First-principles data

We ran HSE06 on tetragonal RaB₂C₂ (space group #140) and found that its calculated band gap is 0.4 eV.
When tetragonal LaBeBO₄ (space group #82) is calculated with r2SCAN, the net magnetization is 0.0 μB/atom.
We ran r2SCAN on cubic NaPaKr₂Cl₆ (space group #225) and found that its calculated direct gap E_g^dir is 2.87 eV.
We ran r2SCAN on cubic Laves phase SrPd₂ and found that its ρ(300 K) for 8 nm × 8 nm wire from r2SCAN is 56.5 μΩ cm.
We ran r²SCAN+rVV10 on LiCaP (space group Pnma) and found that its static ε_r is 16.
We ran r²SCAN+rVV10 on Tl2PtSiS4 (space group I4/mcm) and found that its largest principal effective mass of holes is 0.862 m₀, its VB1–VB2 splitting at the VBM is 0.51 eV, its max(⟨m_e*⟩, ⟨m_h*⟩) is 0.51 m₀ and its electron vs. hole anisotropy contrast is 18.1.
When HfTaC2 (space group P4/mmm) is calculated with r2SCAN, the E_form is -0.9 eV atom⁻¹.
We ran full matrix elements in PBEsol, on HSE06's bands on ilmenite-type CaSnO₃ (carriers: electrons) and found that its electron mobility calculated with full electron–phonon matrix elements is 150 cm²/Vs.
We ran r²SCAN+rVV10 on orthorhombic CsYZnTe₃ (space group #63) and found that its conduction-band density of states effective mass is 1.16 m₀, its minimum directional electron effective mass is 0.23 m₀, its m*_e along the heaviest axis is 4.83 m₀, its energy separation to the next conduction band at the CBM is 0.43 eV, its DOS effective mass m_d* for holes is 0.75 m₀ and its effective hole mass m_h* along the direction of smallest mass is 0.19 m₀.
We ran r²SCAN with independent particles and r²SCAN's gap on rhombohedral KPd₂O₃ (space group #166) and found that its ion-clamped dielectric constant within the independent-particle approximation (IPA) is 6.38.
We ran r²SCAN+rVV10 on monoclinic BaPb₃F₁₂ (space group #8) and found that its E_form is -2.7 eV atom⁻¹.
When tetragonal BaPt₃Se₄ (space group #83) is calculated with r2SCAN, the E_form is -0.9 eV atom⁻¹.
When cubic BaLa₃Bi₄ (space group #221) is calculated with r2SCAN, the density ρ is 7.45 g/cc, the energy relative to competing phases is 99 meV/atom, the cohesive energy is 4.03 eV atom⁻¹ and the total DOS at the Fermi energy is 0.51 per eV per atom.
We ran optB86b-vdW on rhombohedral Nb₃C₂Se₂ (space group #166) and found that its density ρ is 7.04 g/cc and its total DOS at the Fermi energy is 0.27 per eV per atom.
We ran r2SCAN on cubic LiScRh₂ (space group #225) and found that its average volume per atom is 14 Å³/atom.
When tetragonal CaMg₂Pt₂ (space group #139) is calculated with r²SCAN, from the Fermi surface, the mean plasma frequency is 5.43 eV.
We ran r2SCAN on orthorhombic ordered LaIn₀.₂₅Al₀.₇₅ (space group #38) and found that its energy relative to competing phases is 21 meV/atom and its total DOS at the Fermi energy is 0.35 per eV per atom.
When Ti3AlC2 (space group P63/mmc) is calculated with r2SCAN, the net magnetization is 0.0 μB/atom.
When CsNb(PO4)2 (space group C2/c) (temperature: 300) is calculated with Boltzmann equation in r²SCAN, the average frequency-normalised phonon linewidth at 300 K (Boltzmann transport, r2SCAN) is 12.1 %.
When orthorhombic NaLaZrO₄ (space group #62) is calculated with r2SCAN, the E_form is -3.3 eV atom⁻¹.
We ran r2SCAN on orthorhombic SrZn₂O₃ (space group #36) and found that its static ε_r is 10.
We ran r2SCAN on pyrite-type FeSe₂ and found that its static ε_r is 22.
When trigonal CrSiSe₃ (space group #149) is calculated with r²SCAN+rVV10, the density ρ is 4.88 g/cc, the energy relative to competing phases is 181 meV/atom, the cohesive energy is 3.82 eV atom⁻¹ and the total DOS at the Fermi energy is 0.38 per eV per atom.
We ran r²SCAN with spin-orbit coupling on NaSn2SbS4 (space group Cm) and found that its r2SCAN spin splitting at the conduction band minimum is 116 meV, its single-axis spin fraction at the valence band edge in r²SCAN is 93 %, its r2SCAN spin splitting at the valence band maximum is 13 meV, its Rashba parameter at the VBM (r2SCAN) is 0.52 eV Å and its valley splitting at the valence band maximum (r2SCAN) is 0.000 meV.